Simulation summary

Task: estimate the BLYP result for Pb2SSe [P4/mmm] (+3% uniaxial strain along [001]).
Answer: strain energy 7.018 meV/atom and uniaxial tensile stress (negative in compression) 2.341 GPa

Q: What does PET-MAD-S 1.6 (machine-learned potential) give for IrPtSi2 [P21/m, monoclinic] (-1.5% biaxial strain in the (100) plane)?
A: The strain energy is 7.130 meV/atom and the half-trace of the in-plane stress tensor (compression negative) is -5.232 GPa.